Simulation summary

KRbSe₂O₈F₂ in P1, #1, -1% isotropic strain within the (010) plane by HSE → calculated band gap Eg 5.69 eV
Zr₃Se₂Te₄ in P3̄m1, #164 by HSEsol+SOC → calculated band gap Eg 0.00 eV
PdAuIn in I4mm, #107, under uniaxial strain of -0.75% in the [001] direction by GGA-PBEsol → calculated band gap Eg 0.00 eV
Sr₂ScAuO₆ in Fm3̄m, #225, under 9 GPa by PBEsol0 → calculated band gap Eg 4.20 eV
Ca₄MgCdP₂As₂ in Cm, #8 by r2SCANh → calculated band gap Eg 2.18 eV
Cs₂NaSbO₄ in I4̄, #82 by B1WC → calculated band gap Eg 4.35 eV
FeB-type MnB in Pnma, #62, +0.75% isotropic strain within the (010) plane by r2SCAN-L → calculated band gap Eg 0.00 eV; vs measured: unstrained MnB (Pnma): band gap 0 eV (a metal, no gap)
Ta3RhFe2Al3 in P-62m by HSE → calculated band gap Eg 0.00 eV
Pb₂CdS₂Se in Imm2, #44, +0.75% shear deformation between [001] and [100] by TASK → calculated band gap Eg 1.37 eV
SO₃ in P2₁/c, #14 by HSE06+D3(BJ) → calculated band gap Eg 7.50 eV
Hf5TaAg2 in P-4m2 by r2SCAN+SOC → calculated band gap Eg 0.00 eV
C₄H₄O₂ in P1̄, #2, under 1 GPa by HSE06+D3 → calculated band gap Eg 5.17 eV